Cu (space group Fm-3m, No. 225), atomic oxygen adsorbed on the (111) surface, unreconstructed, with the A step (close-packed, with a square microfacet), on the vicinal (557) surface with terraces 12.4 Å wide, one O per 7.6 Å of step by GGA-PBEsol (remark: not checked against measurements) => energy gain on moving from the preferred terrace site to the preferred step site (positive if more stable at the step) 0.21 eV, shift in step-edge energy per unit length for terrace-to-step transfer of oxygen -28 meV/Å, log10 of the step-to-terrace site occupancy ratio (most stable site of each, dilute Boltzmann estimate at 25 °C) 3.6, log10 of the step-to-terrace site occupancy ratio (most stable site of each, dilute Boltzmann estimate at 200 °C) 2.3, log10 of the step-to-terrace site occupancy ratio (most stable site of each, dilute Boltzmann estimate at 400 °C) 1.6
amorphous Si3N4 with surface densities of 4.3 NH2 and 4.3 NH per nm², reaction N-[C6H12BO2]* + MoCl5 → N-MoCl4* + [C6H12BO2]Cl at a full inhibitor layer of pinacolborane (bound by HBpin + H* → BC6H12O2* + H2; 1.7 per nm²), 1.16 nm² cell, gas at 10 Pa by transition-state theory on rev-vdW-DF2//r²SCAN+rVV10 (remark: not checked against measurements; its edge-sharing tetrahedra may be unusually reactive; one patch of a glass that a learned potential made; the slab has a lower form; with estimated vibrations) => common logarithm of the forward reaction rate coefficient (per second, from the adsorbed state) at 400 °C -4.1
Cu2CaGe2 (space group I4/mmm, No. 139) by r²SCAN + Boltzmann transport (remark: this method missed its lab check) => phonon-limited electrical resistivity along a at 373 K 15.3 micro-ohm cm, phonon-limited electrical resistivity along c at 373 K 9.24 micro-ohm cm, phonon-limited electrical resistivity at 373 K, averaged over directions 12.6 micro-ohm cm
clean (0001) surface of cobalt, surface Co atom (bonded to 9 Co, and to C of the adsorbate; 0.1 Å above the adsorbate-free surface's top heavy atom; one of 3 alike) beside reacted AlMe2Cl (split into CH3Al (on Co), CH3 (on Co) and Cl (on Co)), coverage 1.19 per nm² by r²SCAN on r²SCAN+rVV10 geometries (remark: other products may be lower) => ground-state QTAIM charge of Co 0.12 e, Bader charge on core-ionised Co, counting the hole's positive charge 0.00 e, ground-state μ_spin(Co) 1.83 μ_B, spin magnetic moment localised on the cobalt site with the core-level vacancy present 0.48 μ_B, difference between the highest and lowest initial-state Co 2p3/2 shifts of like atoms 0.05 eV
a-InZnO (In:Zn = 5:1), In atom (bonded to 5 O at 2.09 to 2.19 Å), defect-free, quenched sample 2 by HSE06 on r²SCAN geometries (remark: such values missed their lab check, which had only other elements; a learned potential made the glass) => ¹¹⁵In quadrupole coupling C_Q (eQV_zz/h) 250 MHz
NO adsorbed on Ru(0001), with a quarter layer of O in hcp hollows (2×2), coverage 0.99 per nm², intact by r²SCAN+rVV10 => d_min(N_ads-Ru_surf) 1.75 Å, largest adsorption-induced change in N-O bond length 0.009 Å
amorphous InGaZnO_x (In/Ga/Zn molar ratio 1/3/6), O atom (bonded to 2 Ga and 1 Zn at 1.84 to 2.00 Å), defect-free, quenched sample 4 by LAK on r²SCAN geometries (remark: such values missed their lab check; a learned potential made the glass; the sign means little, as η is near 1) => ¹⁷O C_Q -5.26 MHz
clean NiSi(010) slab (Miller indices referred to the Pnma cell with b shortest), Mg atom (in C5H5Mg; bonded to 5 C, and to 2 Ni of the surface) of reacted MgCp2 (split into C5H5Mg (on Ni) and C5H5 (on Ni and Si)), coverage 0.89 per nm² by r²SCAN+rVV10 (remark: the thin slab distorts; the surface is metastable, as it has a lower form; other products may be lower) => d_min(Mg–C) 2.33 Å, largest bonded Mg–C distance 2.34 Å, shortest Mg–Ni bond length to the surface 2.58 Å, Mg-Ni bond length to surface (max) 2.67 Å, height h above the top non-H atom of the adsorbate-free slab 2.1 Å
SiHN(C(CH3)(NCH3))(CH3) adsorbed on Ir(111) by RPBE//rev-vdW-DF2 (remark: the same calculation in rev-vdW-DF2 missed its lab check) => formation energy (gas-phase reference states: CH4, NH3, SiH4, H2) 3.63 eV
bare, unpassivated (110) RuAl, C atom (in C10H9Ru; bonded to H and 2 C, and to Ru of the surface) of reacted RuCp2 (split into C10H9Ru (on Al and Ru) and H (on Ru)), coverage 1.00 per nm² by RPBE ΔSCF on r²SCAN+rVV10 geometries (remark: not checked against measurements; other products may be lower) => C 1s CLS (reference: C bonded to H, 2 C and Ru in RuCp2 gas, adsorbate-free surface WF added) -1.53 eV
CH3NHCH(a) → CH3NHC(a) + H(a) on the Mo(110) facet by RPBE//rev-vdW-DF2 (remark: not checked against measurements) => energy change of the surface reaction, each species adsorbed on its own -0.54 eV
wurtzite GaN with In on 33.3% of the cation sites, (0001) film at +3% biaxial strain, one quasi-random Ga32In16N48 cell by GGA-PBEsol (remark: not checked against measurements) => longitudinal sound velocity v33^D 6.63 km s⁻¹
AlH3(N(CH3)3) adsorbed on Al-terminated θ-CuAl2(001) precovered with 2.2 dmap per nm², 1.83 nm² cell, dmap: 1-dimethylamino-2-propoxide by rev-vdW-DF2 (remark: this method missed its lab check on clean surfaces; the surface itself rearranges; the clean surface's cell may differ in width) => ΔE_ads relative to the clean surface (positive = weaker adsorption) 0.77 eV
amorphous SiO2 with 4.1×10¹⁴ OH/cm², reaction O-H* + HfCp(NMe2)3 → O-Hf(C5H5)(NMe2)2* + HNMe2 (HfCp(NMe2)3 = (cyclopentadienyl)tris(dimethylamido)hafnium) at a full inhibitor layer of butyl(dimethylamino)dimethylsilane (bound by SiMe2(nBu)(NMe2) + H* → SiC6H15* + C2H7N; 2.1 per nm²), 1.45 nm² cell by HSE06-D3(BJ)//r²SCAN+rVV10 (remark: not checked against measurements; an unconfirmed saddle; one patch of a glass that a learned potential made; the slab has a lower form) => transition-state energy relative to the separated reactants 0.21 eV, reaction barrier from the adsorbed state 1.04 eV, inhibitor-induced shift in transition-state energy (inhibited minus uninhibited surface, each at its best site) 1.88 eV
diamond cubic Si (space group Fd-3m, No. 227), N–Sb defect pair (N_i–Sb_Si), charge +1, spin 1/2, about Cs symmetry, nucleus: Si with 4 Si at 2.36 to 2.37 Å, 9.54 Å from the atom with the most spin by PBEsol on HSE06 geometries (remark: sensitive to the k-mesh; the isotropic part lacks core polarization) => A_iso(²⁹Si) -8.44 MHz, axial spin-dipolar term b of the ²⁹Si A-tensor (A∥ = a_iso + 2b) -1.21 MHz
fluorinated C-type (bixbyite) Y2O3(111) with 3.1 μ-F per nm², etch step *YF2 + HCl(g) → *YF2-Cl + H (on 1 O) (HCl splitting its H-Cl bond), 1.94 nm² cell by r²SCAN+rVV10 => ZPE correction to E_ads (before reaction) 0.05 eV, ZPE correction to the reaction energy (separated reactants → product) 0.14 eV
sodium–scandium neutral-atom pair in isolation, lowest electronic state found, positive if the Sc end is positive by scalar-relativistic r²SCAN => μ at 0.4 Å separation 2.09 D, μ at 0.45 Å separation 0.64 D, μ at 0.5 Å separation 0.21 D, μ at 0.6 Å separation 0.82 D, μ at 0.7 Å separation 2.84 D, μ at 0.8 Å separation 2.32 D
gas-phase dissociative ionization e⁻ + ZnCl(hfac) → Zn(hfac) + Cl⁺ + 2 e⁻, hfac: hexafluoroacetylacetonato by r²SCAN-D4//ωB97X-D3(BJ) (remark: not checked against measurements) => thermodynamic energy threshold E_thr at 0 K 17.44 eV
dissociation of SiCl2I2* into SiCl2I* and I* on Si-terminated hexagonal MoSi2(10-11) by harmonic transition-state theory on RPBE//rev-vdW-DF2 (remark: the surface itself rearranges) => log10 of the backward rate constant in site⁻¹ s⁻¹ at 300 °C and unit coverages -0.6, log₁₀ of the surface reaction probability per collision from the gas phase at 300 °C -14.8
electron attachment to an isolated Sb(OH)2 molecule with dissociation into neutral Sb(OH) and the OH⁻ anion by PBE0-D3(BJ)//ωB97X-D3(BJ) (remark: not checked against measurements) => thermodynamic energy threshold E_thr at 0 K 1.73 eV
an O vacancy near the interface of Si4O5N2 on Si(001), 0.3 Å into the amorphous Si4O5N2 from interface 1, total charge 0, reaction: Si-Si + H2O → Si-OH + H-Si by RPBE (remark: one path at one site in one model; an end point may not be fully relaxed; the path dips below its start; not checked against measurements) => ΔEIS vs. neutral site + H2O(g) 1.71 eV
bare W(110) versus amorphous SiO2 with 4.1 OH per nm², initial uptake of tricarbonyl(trimethylenemethane)ruthenium after the inhibitor (dimethylamino)trimethylsilane (100 Pa; a layer with a one-molecule gap in each cell wherever it stays), precursor at 10 Pa by transition-state theory on optB88-vdW//r²SCAN+rVV10 (no better than guessing on published processes) (remark: r2SCAN+rVV10 missed its lab check on sticking probabilities; first steps on ideal surfaces, not a film's selectivity; one patch of a glass that a learned potential made; the reference surface relaxed to a lower form; the slab has a lower form; this approach missed its lab check on selectivity; uptake on SiO2 is rough; uptake on W(110) may be too high) => log10 uptake rate on W(110) minus log10 uptake rate on SiO2 at 150 °C 15.8
near-interfacial nitrogen vacancy in the Si3N4/Si(001) system, 2.4 Å into the amorphous Si3N4 from interface 1, at a site bonded to 3 Si by HISS (remark: one site in one model; includes a wider rearrangement of the stack; not converged with the cell's size; the same calculation in HSE06 missed its lab check) => effective correlation energy U_eff at charge state 0 -1.29 eV
amorphous InGaZnO_x (In/Ga/Zn molar ratio 3/1/1), O atom (bonded to 2 In and 1 Zn; 2.11 Å from the defect) at interstitial H (charge -1; as a hydroxyl; nearest metals In at 2.5 Å, Zn at 2.7 Å, In at 2.7 Å, In at 2.8 Å and In at 3.1 Å) by LAK on r²SCAN geometries (remark: such values missed their lab check; a learned potential made the glass; it may ionize in a larger cell; metals trap two of the electrons, and in HSE06 such forms are almost never as stable as charge +1; includes a lasting rearrangement of the glass; the sign means little, as η is near 1) => ¹⁷O C_Q 4.18 MHz
the gas-phase oxidative addition Mo(CH2CHCH2)Cp(CO) + H2 → MoH2(CH2CHCH2)Cp(CO) by transition-state theory with Eckart tunneling on ωB97M-V//ωB97X-D3(BJ) (remark: this method missed its lab check on rates; in ωB97M-V at 300 °C it's limited by collisions, so only an upper bound; overstated, as the saddle lies below the reactants; may be far slower at low pressure) => log10 P_rxn (per collision, T = 100 °C, high-pressure limit) 0.0, log10 P_rxn (per collision, T = 200 °C, high-pressure limit) 0.0, log10 P_rxn (per collision, T = 300 °C, high-pressure limit) 0.0, log10 P_rxn (per collision, T = 400 °C, high-pressure limit) 0.0
coincidence interface of NiAl(110) with Si-terminated 3C-SiC(111), matched at 10:14 surface cells, rotated by 10.9°, SiC strained by 1.4% and -0.6% by r²SCAN (remark: this method missed its lab check; an idealized interface; its electronic or magnetic state is unsure) => work of adhesion 3.04 J/m2, ideal work of separation, with no transfer of interfacial atoms between the faces 3.04 J/m2
amorphous InGaZnO_x (In/Ga/Zn molar ratio 1/1/4), Ga atom (bonded to 4 O; 3.14 Å from the defect) at an O vacancy holding two H (charge +2; as one H on metal and a hydroxyl; the missing O was bonded to 1 In and 3 Zn; nearest metals Zn at 1.9 Å, Zn at 2.0 Å, Zn at 2.4 Å, In at 2.6 Å and Ga at 3.1 Å) by r²SCAN (remark: not checked against measurements; a learned potential made the glass; without the cell's charged background, about 0.2 eV higher per unit of positive charge; with the core hole its sign may differ) => initial-state Ga 1s core-level shift (CLS) from the mean Ga binding energy in the defect-free film 0.52 eV, Ga 1s binding energy shift without final-state effects, relative to the same atom in the absence of the defect 0.18 eV
WC (space group P-6m2, No. 187), free-standing (0001) nanofilm (thickness 1.28 nm), 9 atomic layers, both faces W-terminated, 300 K, current along [11-20] by RPBE on rescaled r²SCAN geometries (remark: not checked against measurements) => width-normalized ballistic conductance at ΔEF = -0.2 eV 7.62 G₀/nm, width-normalized ballistic conductance at ΔEF = -0.1 eV 7.27 G₀/nm, width-normalized ballistic conductance at ΔEF = +0.1 eV 6.18 G₀/nm, width-normalized ballistic conductance at ΔEF = +0.2 eV 5.84 G₀/nm
CCHCHCHC(a) → CCHCCHC(a) + H(a) on the Ni(111) facet by RPBE//rev-vdW-DF2 (remark: not checked against measurements) => energy change of the surface reaction, each species adsorbed on its own 1.11 eV
amorphous HfSiO4, one H2O molecule, at one cell's bottleneck, in a ring of 2 Hf, 5 Si and 7 O atoms, centred 1.46 Å from the nearest atom of the undisturbed glass, closest contact H to O 1.60 Å by transition-state theory on r²SCAN+rVV10 (remark: not checked against measurements; a learned potential made the glass; for the intact gas, which may also react with the glass; a lower path may be missing; uncertain by an order of magnitude or more; a real film may be far more permeable) => common logarithm of that cell's permeation coefficient in mol/(m s Pa) for a dilute gas at 200 °C -24.0, common logarithm of that cell's permeation coefficient in mol/(m s Pa) for a dilute gas at 400 °C -21.6, common logarithm of that cell's permeation coefficient in mol/(m s Pa) for a dilute gas at 900 °C -19.1
N-terminated ε-TaN(10-11) with an adsorbed layer of CO, 1.12 nm² cell by r²SCAN+rVV10//rev-vdW-DF2 (remark: not checked against measurements) => E_ads per adsorbate at 0.9 nm⁻² (average, negative = bound) -2.15 eV, E_ads per adsorbate at 3.6 nm⁻² (average, negative = bound) -1.89 eV, E_ads per adsorbate at 5.4 nm⁻² (average, negative = bound) -1.69 eV, E_ads per adsorbate at 7.1 nm⁻² (average, negative = bound) -1.56 eV, E_ads per adsorbate at 8.9 nm⁻² (average, negative = bound) -1.40 eV, E_ads per adsorbate at 10.7 nm⁻² (average, negative = bound) -1.26 eV
two-quintuple-layer α-In2Se3 slab with stacking sequence AcBbA-BcCaB and both tetrahedral sides adjoining the van der Waals gap, at +4% biaxial strain, sites lettered from the bottom, anions in capitals by optB86b-vdW (remark: not checked against measurements) => electrostatic potential jump from the vacuum below to the vacuum above 19.4 mV, rigid-layer shear mode frequency 13.7 cm⁻¹, rigid-layer breathing mode frequency 21.7 cm⁻¹, atom-averaged electrostatic potential of the upper layer minus that of the lower layer 18.1 mV